Q: What does DFT-r2SCAN give for orthorhombic Ti8SiGeC4S2 (Imm2, no. 44) (under 4 GPa pressure)?
A: The volume is 13 A^3/atom.

Task: estimate the AM05 result for tetragonal Li5HCl4 (I4/mmm, no. 139) (uniaxially strained by +1% along [110]).
Answer: elastic strain energy 0.240 meV atom⁻¹ and uniaxial stress (tension positive) 0.476 GPa

Task: estimate the rVV10 result for triclinic C6H4F8N2O6 (P-1, no. 2) (remark: doubtful).
Answer: electron band mass 7.71 mₑ

Task: estimate the PBEsol+SOC result for cubic VRu3 (Pm-3m, no. 221).
Answer: volume 13 A^3/atom

Q: What does DFT-PBEsol give for Ta4Hf5 (P-3m1)?
A: The DOS within ~0.2 eV of EF is 1.318 states/eV per atom, the G_Hill is 41.91 GPa, the Young's modulus E in the Hill approximation is 114.1 GPa, the C11 is 207.5 GPa, the C12 is 126.4 GPa and the C13 is 85.46 GPa.

Q: What does DFT-PBEsol give for Nb4Mo2Co7 (R3m) (+2.4% biaxial strain in the (0001) plane)?
A: The net magnetic moment μ is 0.1 μB per atom.

Task: estimate the DFT (LDA) result for monoclinic BaIn4Sb2 (C2/m, no. 12) (remark: doubtful: it includes the strain energy of another functional's geometry).
Answer: formation energy -0.3 eV per atom

Task: estimate the PET-OMAD-S (machine-learned potential) result for orthorhombic MoOs3 (Pmmn, no. 59) ((100) biaxial strain, ε∥ = +1.5%, ε⊥ = 0).
Answer: elastic strain energy 16.42 meV atom⁻¹ and avg. in-plane stress (+ = tension) 11.33 GPa